{"compound": "lanthanum contact to boron arsenide (001)", "method": "DFT (r2SCAN)", "areal energy density of the interface [J m-2]": -2.41}